DFT results

Task: estimate the rev-vdW-DF2 result for an ordered monolayer of the carboxylic acid C13H26O2 (R-COOH → RCOO* + ½ H2, R = dodecyl) on bare (100)-oriented TiN surface (coverage 4.48 molecules nm⁻², 2 per surface cell) (remark: this kind of calculation missed its lab check).
Answer: SAM thickness (uncoated surface's top atom to molecules' top atom, H atoms excluded) 15.0 angstrom

Task: estimate the harmonic transition-state theory on optB88-vdW//rev-vdW-DF2 result for the surface reaction SiH2N(CH3)2(a) → N(CH3)2(a) + SiH2(a) on Si-terminated MnP-structured RhSi(011) (axes b < a < c) (remark: the same calculation in rev-vdW-DF2 missed its lab check on barriers).
Answer: log₁₀ of the forward rate constant kf (s⁻¹) at 200 °C 7.9, log₁₀ of the forward rate constant kf (s⁻¹) at 300 °C 8.9, log₁₀ of the forward rate constant kf (s⁻¹) at 400 °C 9.6 and 300 °C reverse rate constant per site at unit coverages, log10(k/s⁻¹) 11.2

Task: estimate the transition-state theory on rev-vdW-DF2//r2SCAN+rVV10 result for tetrakis(dimethylamido)hafnium adsorbed on a full inhibitor layer of bis(dimethylamino)dimethylsilane (bound by SiMe2(NMe2)2 → SiC6H17N2* + ½ H2; 1.9 per nm²) on clean ruthenium (0001) surface (1.57 nm² slab cell, gas phase at 10 Pa) (remark: not checked against measurements; with estimated vibrations).
Answer: lg θeq for molecular adsorption at 250 °C, with no reactions considered -10.5

Task: estimate the rev-vdW-DF2//r2SCAN+rVV10 result for the ligand transfer F* + SiCl4 → Cl* + SiFCl3, which hands Cl to a top Y atom (originally bonded to 8 F) on (010) surface of YF3 (1.66 nm² surface cell) (remark: not checked against measurements).
Answer: adsorption energy before reaction (negative if bound) -0.39 eV, energy change of reaction, separated reactants to products after desorption -0.32 eV, E(adsorbed products) − E(separated reactants) -0.69 eV and ΔE_des of the gaseous product 0.37 eV

Task: estimate the TASK on r2SCAN+rVV10 geometries result for a metal-ferroelectric-metal stack of (001)-oriented P4mm BaTiO3 and Al(001) electrodes at zero bias (16 cation planes thick, ending in TiO2 below and BaO above, fcc Al strained to fit the film, abrupt single-domain model, polarized away from the top interface) (remark: not checked against measurements; an electrode reconstructed; carriers spilled into the film in r2SCAN+rVV10, so barriers and fields reflect a pinned band edge, not the interface).
Answer: electric field across the film thickness (negative when opposing the polarisation) 0.9 MV/cm

Q: What does PBEsol on HSE06 geometries give for a B_Si-As_Si pair in low quartz (O2Si) (charge +1, spin 1/2, about C1 symmetry, nucleus: Si with 4 O at 1.59 to 1.70 Å, 1.7 Å from the atom with the most spin) (remark: HSE06, which gave the structure, may spread the hole too far; the isotropic part lacks core polarization)?
A: The ²⁹Si isotropic hyperfine coupling constant is 16.7 MHz and the b(²⁹Si) (A∥ = a + 2b) is -0.48 MHz.

Task: estimate the ωB97M-V//r2SCAN+rVV10 result for trimethylaluminum (TMA) on Cl-terminated Si(111) (one Cl per top-layer Si atom) (non-dissociative adsorption, θ = 0.87 nm⁻²) (remark: not checked against measurements; counts from the monomer, though the vapour can be largely dimers; at best metastable, as a reacted form is lower in r2SCAN+rVV10).
Answer: adsorbate binding energy Eb (more negative = stronger binding) -0.42 eV

Q: What does PBEsol at r2SCAN's lattice give for a H_i-C_O pair in bixbyite In2O3 (C1 geometry, q = -1)?
A: The length of the defect's H-C bond is 1.111 angstrom.

Q: What does r²SCAN give for Si_Ni at the (101) twin boundary of MnP-type NiSi (antisite coverage of 1 atom per 1.01 nm²) (remark: not checked against measurements; the fracture surfaces are metastable)?
A: The Rice-Wang embrittlement energy per antisite atom, negative if embrittling, antisite atom at the most stable site of either fracture surface is -0.94 eV, the change in the work of separation per unit area for an antisite atom at its lowest-energy site on either of the two fracture surfaces is -0.15 J/m² and the surface segregation energy E_seg^surf relative to the antisite in bulk NiSi, antisite at its most stable site on either fracture surface (negative if bound) is -2.80 eV.

Task: estimate the r²SCAN result for one added water molecule (whole or as two hydroxyls) in amorphous In-Ga-Zn oxide (In:Ga:Zn = 3:1:2) (at a site beside a void where it rests at charge 0 as two hydroxyls, with O bonded to Ga at 1.86 Å, Zn at 2.02 Å, and O bonded to In at 2.11 Å, In at 2.33 Å, Fermi level at the conduction band minimum, against water vapour) (remark: a learned potential made the glass; not checked against measurements, and a related check on crystals missed; without dispersion; one site in one model).
Answer: formation energy at charge 0 -1.49 eV

Task: estimate the DFT-LDA result for wurtzite GaN containing 8.33 at.% gadolinium relative to total cations ((0001) film, -3% epitaxial strain, one Ga44Gd4N48 SQS supercell, single-domain state) (remark: not checked against measurements).
Answer: piezoelectric coefficient e33 0.55 C/m², piezoelectric coefficient e31 -0.71 C/m², piezoelectric coefficient e15 -0.51 C/m² and effective e31 of a clamped film -0.89 C/m²

Q: What does r2SCAN+rVV10 give for a slab model of the orthorhombic Pca21 HfO2 (011) surface (free-standing, 8 cation layers) (c-axis polarization, per 37 Å² cell: 1 extra Cl⁻ on the positive side, 1 extra H⁺ on the negative side) (remark: the same calculation in HSE06 missed its lab check; sensitive to the arrangement of H; the k-mesh can miss a band edge)?
A: The bulk-referenced IP on the positive side of the polarization is 8.90 eV and the bulk-referenced ionization potential of the negatively polarized surface is 6.18 eV.

Task: estimate the r²SCAN result for the intrinsic SF on (111) in random-alloy ZB GaAs0.25Sb0.75 (before any segregation) (remark: this method missed its lab check).
Answer: planar fault energy 47.0 mJ/m²

Q: What does PBE0-D3(BJ)//ωB97X-D3(BJ) give for the reactant complex (RC) for MoO2Cl2 + C6H5OH → MoO2(OC6H5)Cl + HCl in the gas phase (singlet; second reactant: a molecular model of a phenolic hydroxyl; surface modeled: an oxidised carbon mask, or a resist) (remark: not checked against measurements)?
A: The 298 K enthalpy referenced to the isolated reactants is -28.5 kJ mol⁻¹.

Task: estimate the GGA-PBEsol result for the band of the N-H stretch of NH bonded to Mo and N (mixed with the antisymmetric N-H stretch of hydrogen-bonded NH2 bonded to N; one mode per cell) at the reacting site after the step N-MoF5* + N2H4 → N-MoF4(NHNH2)* + HF (earlier: MoF6 binds at N-H and loses F as HF; one surface proton had also moved) on (0001) face of beta-Si3N4 carrying 6.0 NH2 sites and 6.0 NH sites per nm² (cell area 1.5 nm²) (remark: not checked against measurements; the product may have lower forms).
Answer: IR band intensity per simulation cell (electric field along the surface normal) 0.6 km/mol

Q: What does ωB97M-V//ωB97X-D3(BJ) give for the gas-phase dissociation RhCp(C4H6)⁻ → Rh(C4H6)⁻ + Cp (ligand: butadiene) (remark: not checked against measurements; a ground state's spin is unsure; the ion is at best metastable)?
A: The energy change on dissociation at 0 K is 3.65 eV.

Task: estimate the rev-vdW-DF2 result for a N(CH3)2 adlayer on the Si-terminated PtSi(011) surface (axes b < a < c) (surface cell area 1.58 nm²) (remark: not checked against measurements).
Answer: average formation energy per adsorbate at a coverage of 5.1 nm⁻², relative to gas-phase CH4, NH3 and H2 0.61 eV

Task: estimate the r2SCAN + spin-orbit coupling + Boltzmann transport result for tetragonal Sc-Ru-In compound Sc2RuIn in P4/mmm, no. 123 (remark: the same calculation in r2SCAN missed its lab check).
Answer: electron mean free path λ along a at 295 K, from the ρλ product and the phonon-limited resistivity 12.6 nm, phonon-limited electron mean free path at 295 K along the c axis, calculated as ρλ divided by the phonon-limited resistivity 13.9 nm, current-weighted electron mean free path along the a axis at 295 K 13.5 nm and current-weighted average electronic mean free path in the c direction at 295 K 14.3 nm

Task: estimate the CCSD(T)//PBE0-D3(BJ) result for the gas-phase reaction PH2(OtBu) → PH + tBuOH (remark: not checked against measurements; the products need a change of spin).
Answer: ΔH‡_298K for a single step 257.6 kJ mol⁻¹

Q: What does r2SCAN + Landauer transport give for the hcp Ru(0001) / 4 atomic planes of hcp Ti(0001) / fcc Rh(111) junction (listed from the bottom up, matched at 16:13:16 surface cells, strained by up to 1.2%, each crystal's close-packed rows turned from the last one's by 14° then 14°) (remark: this method missed its lab check on sharp joins of pure metals; an idealized interface)?
A: The RA product is 2.11 fΩ m², the ⟨R⟩ for electrons impinging from the bottom Ru lead is 77.6 %, the mean electron reflection probability for incidence from the upper Rh is 82.7 % and the Landauer conductance per unit area is 0.3796 ×10¹⁵ S/m².

Task: estimate the LAK on r2SCAN geometries result for an O atom (bonded to 1 In, 1 Ga and 2 Zn; 2.88 Å from the defect) at interstitial H (charge +1; as a hydroxyl; nearest metals Zn at 2.5 Å, In at 2.5 Å, Zn at 2.8 Å, In at 2.8 Å and Zn at 2.8 Å) in amorphous mixed oxide of indium, gallium and zinc in the atomic proportions 1:3:6 (remark: such values missed their lab check; a learned potential made the glass).
Answer: ¹⁷O NMR quadrupolar coupling parameter C_Q -1.85 MHz

Task: estimate the r²SCAN result for interstitial Na in rhombohedral LaAlO3 in R-3c (remark: this charge state isn't settled).
Answer: nearest-neighbor Na-O distance (charge state 0) 2.03 angstrom

Task: estimate the r2SCAN+rVV10//rev-vdW-DF2 result for CpH adsorbed on Pt(111) (remark: the same calculation in rev-vdW-DF2 missed its lab check on binding energies).
Answer: harmonic-oscillator adsorption free energy at 10 Pa, 200 °C -1.38 eV, harmonic-oscillator adsorption free energy at 10 Pa, 300 °C -1.09 eV and harmonic-oscillator adsorption free energy at 10 Pa, 400 °C -0.80 eV

Q: What does harmonic transition-state theory on optB88-vdW//rev-vdW-DF2 give for the reaction Cu(acac)2* → Cu(CH3C(O)CHC(CH2)O)(acac)* + H* on Al-terminated θ-CuAl2(001) precovered with 1.6 acac per nm² (1.83 nm² cell, acac: acetylacetonate) (remark: the same calculation in rev-vdW-DF2 missed its lab check on clean surfaces' barriers; the surface itself rearranges; the layer rearranges into a higher form than its reference, and a lower one may exist; may be too fast, as any rise to the separated fragments isn't counted)?
A: The log10(reaction probability per collision from the gas) at 300 °C, site blocking by the layer ignored is 0.0.

Q: What does ωB97M-V/SMD//B3LYP-D4 give for the fourth transition state in the aqueous cleavage of the Ge-O bond of Ge(OH)3-OGe(OH)3 (a cluster model of GeO2) by H2SO4 (3 further explicit waters, etchant at 1 mol/L, its parts already together, associative path; at this point: Ge-O breaks)?
A: The Ge(central)–O(leaving) Wiberg index is 0.17, the IAO atomic charge at the Ge centre is 1.76 e and the leaving-oxygen IAO charge is -0.83 e.

Task: estimate the RPBE//r2SCAN+rVV10 result for the reaction Cu(N2H4)* + N2H4(g) → Cu(N2H4)2* at a top Cu atom (originally bonded to 4 Cl) on CuCl2(001) (1.67 nm² cell) (remark: not checked against measurements; a lower magnetic state may exist; a state may be metastable; its electronic state is in doubt).
Answer: reaction energy of ligand uptake -0.84 eV

Q: What does rev-vdW-DF2 give for Mo((CH3)3CNH)((CH3)3CN)(NH2) adsorbed on Mo/N-terminated β-Mo2N(001) (remark: the program warned about an electronic state)?
A: The shortest Mo(adsorbate)–Mo(surface) bond length is 2.60 angstrom, the minimum adsorbate–surface N–Mo distance is 2.10 angstrom, the longest C–C bond in the adsorbed species is 1.54 angstrom, the maximum Mo-N bond length within the adsorbate is 2.15 angstrom and the maximum C-N bond length within the adsorbate is 1.50 angstrom.

Q: What does B3LYP-D4/C-PCM with 12 explicit outer waters give for [Sn(C6H4O2)(OH)2]²⁻ in aqueous solution (seesaw, singlet, ligand bound by 2 phenolic O; ligand, in any protonation state: catecholate)?
A: The mean bond length from Sn to the ligand's phenolic O is 2.332 Å, the mean Sn–O(hydroxo) distance is 2.182 angstrom, the hydrogen-bond number NHB (donor: solute, acceptor: outer waters) is 2 and the number of H-bonds accepted from outer-shell waters is 8.

Task: estimate the PBE0-D3(BJ) result for gaseous Ta(O)Me3.
Answer: Ta-O bond length (central atom to ligand) 1.705 angstrom, Ta-C bond length (central atom to ligand) 2.144 angstrom, intrinsic atomic orbital (IAO) charge of the central Ta atom 1.61 e and QTAIM charge on the central Ta 2.46 e

Q: What does ωB97X-D3(BJ) give for gaseous Zn(iPr)2⁻ (doublet, anion of: diisopropylzinc) (remark: the ion is at best metastable)?
A: The Hirshfeld charge on Zn is 0.03 e, the Hirshfeld charge on each isopropyl ligand is -0.51 e, the unpaired spin population on zinc from Hirshfeld analysis is 0.64 and the Hirshfeld spin population on each isopropyl ligand is 0.18.

Task: estimate the HSE result for a Cl_S center in 2H-S2W in P6_3/mmc, no. 194 (remark: this method missed its lab check).
Answer: (+1/0) charge transition level above the VBM 1.05 eV and (+1/0) charge transition level below the CBM 0.54 eV

Task: estimate the RPBE on rescaled PBEsol geometries result for a (112) slab of nickel silicide NiSi2 (fluorite structure, unreconstructed, vicinal to (111), terraces terminated by a complete Si-Ni-Si trilayer, second most stable edge termination in PBEsol at mid-range chemical potentials, lowest-coordinated atom 5-fold Si, Si excess of 1 per period relative to bulk plus terraces) (remark: not checked against measurements).
Answer: surface formation energy (chemical potentials midway between the pure elements' limits) 1.23 J/m²